Computed values

the aqueous cleavage of the Ge-O bond of GeH2(GeH3)-OH (a cluster model of germanium) by acid hydrolysis with H3O⁺ (3 further explicit waters, etchant at 1 mol/L, associative path) was studied in r²SCAN-D4/SMD//B3LYP-D4 (remark: this method missed its lab check; no saddle was found, so a constrained structure stands in for it), where its Gibbs energy of the first transition state relative to the separated reactants (Ge-O forms, 25 °C) equals 30.8 kJ/mol and its Gibbs energy of the second transition state relative to the separated reactants (Ge-O breaks, 25 °C) equals 28.1 kJ/mol.
the reaction ZrI2* → ZrI* + I* on Al-terminated D023-ZrAl3(110) was studied in r²SCAN+rVV10//rev-vdW-DF2 (remark: the same calculation in rev-vdW-DF2 missed its lab check), where its activation barrier from the adsorbed reactant equals 0.69 eV.
Within r²SCAN ΔSCF, an Y monovacancy complexed with Hf incorporated on the Y sublattice (V(Y)–Hf(Y)) in cubic Y2O3 (charge -2, on the Y site with 6 O at 2.28 Å and the Y site with 6 O at 2.25 to 2.33 Å, atom: Hf with 6 O at 1.99 to 2.26 Å, part of the defect) (remark: such values missed their lab check, which had only other elements; the frozen core may make Hf's shifts 10 to 20% too large) is found to have a core-level Hf 4f binding-energy shift (relative to Hf on Y's site at charge +1) of -1.06 eV, an initial-state part of the Hf 4f shift (relative to Hf on Y's site at charge +1) of -1.07 eV and a final-state (screening) part of the Hf 4f shift (relative to Hf on Y's site at charge +1) of 0.01 eV.
the gas-phase dissociation CrO2H(NMe2)⁻ → Cr(O)H(NMe2) + O⁻ was studied in ωB97M-V//ωB97X-D3(BJ) (remark: not checked against measurements; unsure, as CCSD(T) disagrees; the double hybrid and the other functionals disagree), where its dissociation energy at 0 K equals 5.60 eV.